DFT results

La8GeSe4S3 (R-3m, No. 166), neutral lanthanum vacancy (next to 3 S and 3 Se), supercell size: 32 atoms, reference: pure elements by DFT (PBEsol) -> formation energy 2.74 eV
SnGeSi (P-3m1, No. 164), neutral tin on the silicon site, supercell size: 24 atoms, reference: pure elements by PET-OMat-S (machine-learned potential) -> formation energy 0.05 eV
ZrSe2 (Pca21), (100) surface, 6.7 Å film by DFT (PBEsol) -> surface energy 0.84 J/m²
Ba-Pt-In compound BaPtIn3 (P4/nmm, No. 129), (100) facet, 4.8 Å slab by DFT (PBEsol) -> surface energy 0.71 J/m²
SrCo2GeP (I4mm, No. 107), neutral phosphorus on the cobalt site, 25-atom simulation cell by r2SCAN meta-GGA -> density of states within about 0.4 eV of the Fermi level 0.490 states/eV per atom
tantalum tungsten carbide (Ta7WC4) (Pm, No. 6) by HSE06 hybrid DFT -> density of states within about 0.4 eV of the Fermi level 0.258 states/eV per atom
Ni3AuInBi (P3m1), Cd substituting for In, 1 in 6 by r2SCAN meta-GGA -> substitution energy 0.24 eV
MgTi4Rh5 (P4/mmm), (110) surface, 4.4 Å film by DFT (PBEsol) -> work function 4.28 eV
double perovskite lanthanum zinc titanate(010) surface, 5.6 Å slab by r²SCAN+rVV10 -> ionization energy 5.49 eV
scandium bismuth telluride (Sc3Bi2Te) (C2/c, No. 15) by WC -> density of states within about 0.4 eV of the Fermi level 0.522 states/eV per atom
tantalum cobalt silicide (Ta2Co3Si) (P63/mmc, No. 194), (10-10) facet, 8.3 Å slab by HSE06 hybrid DFT -> density of states within about 0.2 eV of the Fermi level 0.630 states/eV per atom
Al2B5N7 (Cm, No. 8), neutral aluminum vacancy, supercell size: 70 atoms, reference: pure elements by DFT-LDA (remark: doubtful: it includes the strain energy of another functional's geometry) -> formation energy 8.11 eV
Ta-Pt compound TaPt2, (001) thin film, thickness ≈ 10 Å, Ni substituted for the outermost Pt by r2SCAN meta-GGA -> work function 4.57 eV
Ti4MoCo3 (P4/mmm), (110) surface, 10.7 Å film by r²SCAN+rVV10 -> work function 4.34 eV
CsCaMnCl6 (C2), O substituting for Cl (site 1 of 3), 1 in 18 by r2SCAN meta-GGA -> net spin moment of the cell 11 μB, largest spin moment on one atom 3.765 μB
Ti2TaCo3 (Imma), (001) surface, 11.8 Å film by PET-OMat-S (machine-learned potential) -> surface energy 2.04 J/m²